Compound	Space group	Method	Volume [Å³/atom]
Cs2HfSe3	Cmcm	MACE-MPA-0+D3(BJ) (machine-learned potential)	36.8